tetragonal PdMgLaGe₂ (space group I-4m2), (001) slab, outermost layer MgPd, subsurface Ge and, on the other side, outermost layer Ge, subsurface La | r2SCAN meta-GGA | average surface energy 1.28 J/m2 | mean tensile surface stress averaged over in-plane directions 1.5 N/m
CsCl-type iron rhodium, (111) slab, outermost layer Fe, subsurface Rh and, on the other side, outermost layer Rh, subsurface Fe | r2SCAN meta-GGA | average surface energy 2.40 J/m2 | mean tensile surface stress averaged over in-plane directions 1.8 N/m
cubic Ti₈CN₇ (space group Fm-3m), (311) slab, outermost layer half a plane of Ti, subsurface 4 N and, on the other side, outermost layer half a plane of Ti, subsurface CN₃ | r2SCAN meta-GGA | average surface energy 2.73 J/m2 | mean tensile surface stress averaged over in-plane directions 0.9 N/m
hexagonal Nb₃FeS₆ (space group P6₃22), (10-10) slab, outermost layer Nb₂S₄, subsurface FeNb₂S₄ and, on the other side, outermost layer FeNb₂S₄, subsurface FeNb₂S₄ | r2SCAN meta-GGA | average surface energy 1.42 J/m2 | mean tensile surface stress averaged over in-plane directions 0.1 N/m
tetragonal Co₂CeSi₂ (space group I4/mmm), (001) slab, outermost layer Ce, subsurface Si and, on the other side, outermost layer Si, subsurface 2 Co | r2SCAN meta-GGA | average surface energy 1.61 J/m2 | mean tensile surface stress averaged over in-plane directions 0.7 N/m
hexagonal NiZr₂P₂ (space group P6₃/mmc), (0001) slab, outermost layer NiP, subsurface Zr and, on the other side, outermost layer Zr, subsurface P | r2SCAN meta-GGA | average surface energy 2.41 J/m2 | mean tensile surface stress averaged over in-plane directions 1.0 N/m
Ba2La2Co4O11 (space group Pmmm), (001) surface, ending in Co2O3 over 2 O and, on the other side, ending in 2 O over Ba | r2SCAN meta-GGA | average surface energy 1.03 J/m2 | mean tensile surface stress averaged over in-plane directions 1.1 N/m
SrAu3In3 (space group Pmmn), (010) surface, ending in SrAuIn over In and, on the other side, ending in In over Au | r2SCAN meta-GGA | average surface energy 0.85 J/m2 | mean tensile surface stress averaged over in-plane directions 0.5 N/m
SrLaRh4 (space group F-43m), (111) surface, ending in Sr over 3 Rh and, on the other side, ending in Rh over La | r2SCAN meta-GGA | average surface energy 1.37 J/m2 | mean tensile surface stress averaged over in-plane directions 3.3 N/m
tetragonal Pd₆MnTi (space group P4/mmm), (100) slab, outermost layer TiMnPd₂, subsurface 4 Pd and, on the other side, outermost layer 4 Pd, subsurface TiMnPd₂ | r2SCAN meta-GGA | average surface energy 1.83 J/m2 | mean tensile surface stress averaged over in-plane directions 1.7 N/m
tetragonal Al₄NiFe₃ (space group P4/mmm), (001) slab, outermost layer Al, subsurface Fe, Al, Fe, Al and Fe and, on the other side, outermost layer Ni, subsurface Al | r2SCAN meta-GGA | average surface energy 2.65 J/m2 | mean tensile surface stress averaged over in-plane directions 2.6 N/m
orthorhombic GaIn₂Pt₂PdZr₃ (space group Amm2), (102) slab, outermost layer PdGa, subsurface Zr and, on the other side, outermost layer 2 Pt, subsurface 2 Zr | r2SCAN meta-GGA | average surface energy 1.45 J/m2 | mean tensile surface stress averaged over in-plane directions 1.9 N/m
D024 Pt₃Zr, (10-11) slab, outermost layer ZrPt, subsurface Pt3Zr and, on the other side, outermost layer 2 Pt, subsurface Pt3Zr | r2SCAN meta-GGA | average surface energy 2.21 J/m2 | mean tensile surface stress averaged over in-plane directions 3.2 N/m
orthorhombic Ni₃Co₄ (space group Immm), (001) slab, outermost layer Ni, subsurface Co, Ni, Co and Ni and, on the other side, outermost layer Co, subsurface Co | r2SCAN meta-GGA | average surface energy 2.63 J/m2 | mean tensile surface stress averaged over in-plane directions 1.5 N/m
orthorhombic In₃Hf₂Mg (space group Cmmm), (001) slab, outermost layer Hf₂In, subsurface MgIn₂ and, on the other side, outermost layer MgIn₂, subsurface Hf₂In | r2SCAN meta-GGA | average surface energy 1.38 J/m2 | mean tensile surface stress averaged over in-plane directions 1.9 N/m
triclinic V₇S₈ (space group P-1), (100) slab, outermost layer 2 S, subsurface 4 V, 2 S, 2 S and V and, on the other side, outermost layer 2 S, subsurface 2 V | r2SCAN meta-GGA | average surface energy 1.13 J/m2 | mean tensile surface stress averaged over in-plane directions 0.3 N/m
triclinic C₁₈H₁₂F₄MnN₂O₆ (space group P-1), (1-10) slab, outermost layer H (out of CH), subsurface N, C (out of CF), H, C, C, H, C (out of CO₂), C, half a plane of H and 2 H and, on the other side, outermost layer half a plane of H, subsurface H, 2 O (out of CO₂), F (out of CF), C (out of CH) and C | r²SCAN+rVV10 | average surface energy 0.22 J/m2 | mean tensile surface stress averaged over in-plane directions 0.2 N/m
rhombohedral Cu₂SrSi (space group R-3m), (0001) slab, outermost layer Sr, subsurface Cu and, on the other side, outermost layer Cu, subsurface Si | r2SCAN meta-GGA | average surface energy 0.88 J/m2 | mean tensile surface stress averaged over in-plane directions 0.5 N/m
hexagonal Mg₁₇Sr₂ (space group P6₃/mmc), (0001) slab, outermost layer 3 Mg, subsurface 3 Mg and 3 Mg and, on the other side, outermost layer Mg, subsurface Sr₂Mg₆ | r2SCAN meta-GGA | average surface energy 0.78 J/m2 | mean tensile surface stress averaged over in-plane directions 0.3 N/m
Sc4In3Al (space group P4/mmm), (001) surface, ending in Sc over Al and, on the other side, ending in In over Sc, In, Sc and In | r2SCAN meta-GGA | average surface energy 1.54 J/m2 | mean tensile surface stress averaged over in-plane directions 0.4 N/m
tetragonal AuPtMg₂Sr (space group I4mm), (103) slab, outermost layer Mg, subsurface Pt and, on the other side, outermost layer Mg, subsurface Au | r2SCAN meta-GGA | average surface energy 0.84 J/m2 | mean tensile surface stress averaged over in-plane directions 0.7 N/m
orthorhombic neodymium metaphosphate (space group C222₁), (001) slab, outermost layer half a plane of O, subsurface O and PO₃ | r2SCAN meta-GGA | average surface energy 0.86 J/m2 | occupied surface-state level above the bulk VBM 1.13 eV | lowest empty surface level below the bottom of the conduction band 2.61 eV | mean tensile surface stress averaged over in-plane directions 0.8 N/m
KCu4As2 (space group R-3m), (10-11) surface, ending in Cu over Cu and, on the other side, ending in As over Cu | r2SCAN meta-GGA | average surface energy 0.89 J/m2 | mean tensile surface stress averaged over in-plane directions 0.0 N/m
tetragonal SnZn₂La₅ (space group I4/mcm), (001) slab, outermost layer Sn, subsurface 2 La and, on the other side, outermost layer 2 La, subsurface LaZn₂ | r2SCAN meta-GGA | average surface energy 0.89 J/m2 | mean tensile surface stress averaged over in-plane directions 0.7 N/m
Y2FeGa8 (space group P4/mmm), (101) surface, ending in Ga over Ga and Y and, on the other side, ending in Ga over Y | r2SCAN meta-GGA | average surface energy 1.25 J/m2 | mean tensile surface stress averaged over in-plane directions 1.5 N/m
tetragonal RhTi₅Sb₂ (space group I4/mcm), (110) slab, outermost layer 2 Ti, subsurface Sb and, on the other side, outermost layer Ti₂Sb₂, subsurface 2 Ti | r2SCAN meta-GGA | average surface energy 1.44 J/m2 | mean tensile surface stress averaged over in-plane directions 0.7 N/m
hexagonal AuPdCa₂As₂ (space group P-6m2), (0001) slab, outermost layer AuAs, subsurface Ca and, on the other side, outermost layer Ca, subsurface PdAs | r2SCAN meta-GGA | average surface energy 1.15 J/m2 | mean tensile surface stress averaged over in-plane directions -0.5 N/m
Nb4NiSi (space group P4/mcc), (001) surface, ending in NiSi over 4 Nb and, on the other side, ending in 4 Nb over NiSi | r2SCAN meta-GGA | average surface energy 2.68 J/m2 | mean tensile surface stress averaged over in-plane directions 2.3 N/m
tetragonal Ga₇AuCa₂ (space group P4mm), (001) slab, outermost layer Ga, subsurface 2 Ga, Ga, Ca and Au and, on the other side, outermost layer Ca, subsurface Ga | r2SCAN meta-GGA | average surface energy 1.05 J/m2 | mean tensile surface stress averaged over in-plane directions 0.4 N/m
tetragonal Cr₂LaSi₂C (space group P4/mmm), (001) slab, outermost layer La, subsurface Si and, on the other side, outermost layer Si, subsurface Cr₂C | r2SCAN meta-GGA | average surface energy 1.53 J/m2 | mean tensile surface stress averaged over in-plane directions 1.4 N/m
monoclinic CuSi₂P₃ (space group Cc), (110) slab, outermost layer P, subsurface Si and P and, on the other side, outermost layer Cu, subsurface P and Cu | r2SCAN meta-GGA | average surface energy 1.12 J/m2 | mean tensile surface stress averaged over in-plane directions 1.4 N/m
hexagonal SnAuSm (space group P6₃mc), (10-12) slab, outermost layer Au, subsurface Sn and, on the other side, outermost layer Sn, subsurface Sm₂Au | r2SCAN meta-GGA | average surface energy 1.05 J/m2 | mean tensile surface stress averaged over in-plane directions 1.1 N/m